Within DFT-PBE, tetragonal ScBN₂ [P4/mmm, tetragonal] is found to have a stiffness matrix element C13 of 132.4 GPa, a stiffness matrix element C33 of 334.4 GPa and a stiffness matrix element C44 of 108.5 GPa.

CdB2HfO6 [R-3] (at 4.5 GPa) was studied in SevenNet-0 (machine-learned potential), where its average volume per atom equals 10.8 Å3/atom.

monoclinic LiBiCl₄ [C2/m, monoclinic] was studied in PET-MAD-S 1.6+D3(BJ) (machine-learned potential), where its Hill-averaged shear modulus GH equals 10.19 GPa, its aggregate Young's modulus Y (VRH) equals 25.55 GPa and its isotropic Poisson ratio (VRH) equals 0.253.

orthorhombic IrCo₂ [Immm, orthorhombic] (+4.5% biaxial strain in the (010) plane) was studied in WC, where its D(E) averaged from about 0.4 eV below to about 0.4 eV above EF equals 1.488 states/eV per atom and its maximum site-projected spin moment equals 1.588 Bohr magnetons.

Experiment gives HgTe (phase not stated) a bulk modulus of 47.6 GPa (4 K, adiabatic). wurtzite mercury(II) telluride [P6₃mc, hexagonal] was studied in MACE-MPA-0 (machine-learned potential), where its compression modulus equals 35 GPa.

tetragonal ordered In₀.₂₅Al₀.₇₅Sb [P4̄m2, tetragonal] was studied in DFT (LDA), where its calculated Eg^dir equals 0.994 eV.

Within DFT-PBEsol, orthorhombic SnWO₅ [Pmn2₁, orthorhombic] (-4.5% biaxial strain in the (010) plane, other dimensions held) is found to have an E(ε) − E(0) of 86.70 meV per atom and an avg. in-plane stress (+ = tension) of -23.60 GPa.

Sr2BrI3 [P3m1] was studied in HSE06@PBE, where its calculated Eg^dir equals 4.909 eV.

Within DFT-PBEsol, orthorhombic ordered FeGe₁.₅Si₀.₅ [Fmm2, orthorhombic] (+1.5% shear strain between [001] and [010]) is found to have a magnetic moment per atom of 0.00 μB/atom.

Within rev-vdW-DF2, SnPbSeTe [Pmn21] (at 6 GPa) is found to have an average volume per atom of 27.0 Å3/atom.

monoclinic GeSi₂O₆ [C2, monoclinic] (+1% biaxial strain in the (001) plane) was studied in PET-OMat-S (machine-learned potential), where its average volume per atom equals 13.9 Å3/atom.

Within DFT (LDA), monoclinic PdPt₃Te₄ [Cm, monoclinic] (remark: doubtful: it includes the strain energy of another functional's geometry) is found to have a formation energy of -0.34 eV/atom.